Simulation summary

## Al3Sc (Pm-3m, No. 221), V_Al–S complex
r2SCAN results
remark: not checked against measurements
log₁₀(N_vac/N_host) for a trapped S fraction of 0.5 at T = 100 °C: -40.3
log₁₀(N_vac/N_host) for a trapped S fraction of 0.5 at T = 400 °C: -22.5
log₁₀(N_vac/N_host) for a trapped S fraction of 0.5 at T = 800 °C: -14.2

## NiAl (Pm-3m, No. 221), V_Ni–S complex
r²SCAN+rVV10 on rescaled r²SCAN geometries results
remark: not checked against measurements
log₁₀(N_vac/N_host) for a trapped S fraction of 0.5 at T = 100 °C: -38.0
log₁₀(N_vac/N_host) for a trapped S fraction of 0.5 at T = 400 °C: -21.1
log₁₀(N_vac/N_host) for a trapped S fraction of 0.5 at T = 800 °C: -13.3